First-principles data

| formula | case | theory | remark | result |
|---|---|---|---|---|
| a 4-layer stack of H-MoTe2 in AbA CaC AcA CaC stacking | sites lettered from the bottom, anions in capitals | HSE06-D3(BJ) on r²SCAN+rVV10 geometries | not checked against measurements | electrostatic potential difference (vacuum above minus vacuum below) 51.6 mV; out-of-plane 2D polarization (positive upward) 0.457 pC/m |
| gas-phase dissociative electron attachment e⁻ + acac → CH3C(O)CHCO + CH3⁻ | parent molecule: the neutral radical of the acetylacetonato ligand | r²SCAN-D4//ωB97X-D3(BJ) | not checked against measurements | thermochemical threshold at 0 K 1.25 eV |
| amorphous indium-gallium oxide (1:2 In:Ga) | Ga atom (bonded to 5 O; 3.43 Å from the defect) at an O vacancy (charge 0; the missing O was bonded to 1 In and 2 Ga; nearest metals Ga at 1.4 Å, Ga at 2.0 Å, In at 2.1 Å, Ga at 3.4 Å and Ga at 3.4 Å) | DFT-r2SCAN | not checked against measurements; a learned potential made the glass; with the core hole its sign may differ | initial-state Ga 1s core-level shift (CLS) from the mean Ga binding energy in the defect-free film -0.14 eV; initial-state Ga 1s core-level binding energy shift relative to the same atom in the defect-free structure 0.04 eV |
| gas-phase reaction ZrEt(NMe2)3 → Zr(NMe2)3 + Et | - | PBE0-D3(BJ) | - | interatomic distance from zirconium to the carbon atom of the leaving ligand in the reactant 2.265 angstrom; total bond order to the leaving ligand (Wiberg-Mayer analysis) 0.78; relaxed force constant of the bond that breaks 161 N/m; sum of Bader atomic charges over the leaving ligand in the reactant -0.58 e; De (frozen fragment geometries) 329 kJ/mol |
| suspended 4-cation-layer-thick TiO2 membrane cut parallel to the (112) plane of anatase (I41/amd) | unpassivated | r²SCAN+rVV10 | not checked against measurements | average net cation charge from Bader analysis in cation layer 1 from the surface, mean of both surfaces 2.25 e; average net cation charge from Bader analysis in cation layer 2 from the surface, mean of both surfaces 2.35 e |
| bare Mo(110) | surface Mo atom (bonded to H and 10 Mo, and to 2 C and Mo of the adsorbate; 0.1 Å above the adsorbate-free surface's top heavy atom) beside reacted Mo(C6H6)2 (split into C12H11Mo (on Mo) and H (on Mo)), coverage 0.89 per nm² | r²SCAN+rVV10 | other products may be lower | length of the Mo–H bond 2.03 angstrom; length of the shortest molybdenum–molybdenum bond 2.65 angstrom; length of the longest molybdenum–molybdenum bond 3.36 angstrom; shortest Mo–C bond length to the adsorbate 2.49 angstrom; largest Mo(surface)–C(adsorbate) bond distance 2.70 angstrom; distance from Mo to the bonded Mo atom of the adsorbate 3.07 angstrom |
| O vacancy near the interface of monoclinic-phase ZrO2(001) on an amorphous SiO2 layer | 0.7 Å into the monoclinic ZrO2 from interface 1, total charge +1, reaction: H in the O vacancy → the vacancy + H on a nearby anion | DFT-r2SCAN | one path at one site in one model; a doubtful saddle; no saddle lies above both ends; only H's modes are counted; not checked against measurements | zero-point energy contribution to the forward reaction barrier for hydrogen (¹H) 0.030 eV; ZPE correction to Ea,fwd with D in place of H 0.021 eV; zero-point energy correction to the reverse barrier for hydrogen 0.000 eV; ZPE correction to the reverse activation energy (D) 0.000 eV; zero-point energy of the products minus that of the reactants, with hydrogen 0.030 eV; reaction-energy shift from zero-point motion for ²H 0.021 eV |
| near-interface Si dangling bond (back bonds: 2 Si, 1 O) in a HfO2/SiO2/Si(001) stack | 0.6 Å into the Si from interface 1, the upper (001) face of Si against SiO2, total charge 0, reaction: Si-H → bare Si + H on a nearby anion | HISS | one path at one site in one model; the same calculation in HSE06 missed its lab check | forward energy barrier 3.52 eV |
| amorphous indium-gallium oxide (1:5 In:Ga) | O atom (bonded to 2 Ga; to 3 Ga without the defect; 3.54 Å from the defect) at interstitial H (charge +1; as a hydroxyl; nearest metals Ga at 2.3 Å, Ga at 2.4 Å, Ga at 2.5 Å, In at 3.1 Å and In at 3.2 Å) | DFT-r2SCAN | not checked against measurements; a learned potential made the glass; without the cell's charged background, about 0.2 eV higher per unit of positive charge; with the core hole its sign may differ | initial-state O 1s core-level shift (CLS) from the mean O binding energy in the defect-free film -0.41 eV; initial-state O 1s core-level binding energy shift relative to the same atom in the defect-free structure 0.09 eV |
| MeOH adsorbed on Si0.5Ge0.5(100), with OH on each dimer's Si and H on its Ge, on alternate sides of the row | coverage 0.82 per nm², intact | rev-vdW-DF2//r²SCAN+rVV10 | not checked against measurements; one random arrangement of the alloy | adsorbate binding energy Eb (more negative = stronger binding) -0.69 eV |
| gaseous SrH | name: strontium monohydride | ωB97M-V//ωB97X-D3(BJ) | - | cation relaxation energy (E_relaxed − E_neutral geometry) -0.05 eV; negative-ion energy change on relaxing from the neutral's geometry -0.03 eV |
| silicon (Si) | Ru interstitial (Ru_i), charge 0, spin 1, about Td symmetry, nucleus: Si with 4 Si at 2.35 to 2.36 Å, 4.73 Å from the atom with the most spin, mean of 4 alike | r²SCAN on HSE06 geometries | the isotropic part lacks core polarization | ²⁹Si a_iso 1.31 MHz; silicon-29 dipolar hyperfine coupling constant (A∥ − A_iso)/2 -0.14 MHz |
| clean Ru(0001) | one impact of a neutral 25 eV Ar atom, normal incidence, aimed 0.1 Å from the topmost Ru atom, impact parameters 0.10 Å to top-layer Ru and 1.48 Å to Ru lying 2.0 Å below the top, slab temperature 0 K, depth measured from the topmost host atom (negative above it) | r²SCAN molecular dynamics | one trajectory, not a mean | distance from the impinging particle to its closest neighbor after 41.8 fs of simulation time 2.61 angstrom; distance from the impinging particle to its closest neighbor after 53.3 fs of simulation time 3.47 angstrom; distance from the impinging particle to its closest neighbor after 64.5 fs of simulation time 3.91 angstrom; distance from the impinging particle to its closest neighbor after 75.5 fs of simulation time 4.39 angstrom |
| P substituted for Si at the (113) twin boundary in TiSi2 (C54 structure) | 1.4 solute atoms per nm², with a the shortest axis and c the longest | LAK + Landauer transport | the same calculation in r2SCAN missed its lab check on pure metals' clean boundaries; may not be converged | RA_doped − RA_clean 0.12 fΩ m²; specific resistance (resistance × area) 1.78 fΩ m²; ⟨R⟩, average electron reflection probability 51.9 %; area-normalized Landauer conductance 0.2912 ×10¹⁵ S/m² |
| aqueous-phase Br2 oxidation of the Si(SiH3)2(OH)-SiH3 cluster model of Si at its Si-Si bond | concerted oxidation with 3 additional explicit waters, etchant concentration 1 mol L⁻¹ | PBE0-D3(BJ)/SMD//B3LYP-D4 | this method missed its lab check | ΔG‡ at 25 °C (maximum rise in G from the reactants or any prior minimum) 51.5 kJ/mol; log10(k_Eyring/s⁻¹) per bond at 25 °C with 1 mol/L etchant 3.8 |
| fluorinated monoclinic HfO2(-111) at a coverage of 18.3 F nm⁻² | one impact of a neutral 50 eV Ar atom, incident along the normal, on a line that passes 1.14 Å from F 1.0 Å above the top and 1.30 Å from Hf 0.5 Å below the top, slab at 0 K | RPBE on r²SCAN geometries | not checked against measurements; one trajectory, not a mean | lasting energy change (of the relaxed slab holding the Ar and whatever left it, at rest, over the untouched slab and the free projectile) 6.67 eV |